Formula & Case & Theory & Remark & Electron affinity (from the bulk band edge, mean of both faces) [eV] \\
\hline
free-standing (010) slab of polar orthorhombic (Pca21) ZrO2 with 6 cation layers & 27 Å² surface cell with 1 O chemisorbed on each side in a peroxide configuration, polar along [001] & r²SCAN+rVV10 & not checked against measurements; the k-mesh can miss a band edge & 3.30 \\
a free-standing (110) film of 6 cation layers cut from tetragonal (P42/nmc) Hf0.5Zr0.5O2 & indexed on a 3.6 × 3.6 × 5.2 Å cell, Hf and Zr in alternate planes, with 4 H2O taken up on each face per 26 Å² cell & one-shot HSE06 on r²SCAN+rVV10 orbitals and geometries & not checked against measurements; some molecules are loosely bound and turn easily; sensitive to the arrangement of H; the k-mesh can miss a band edge & 1.38 \\
a free-standing (011) film of 8 cation layers cut from monoclinic (P21/c) HfO2 & with 3 × (O replaced by NH) on each face per 37 Å² cell & r²SCAN+rVV10 & not checked against measurements; sensitive to the arrangement of H; the k-mesh can miss a band edge & 1.05 \\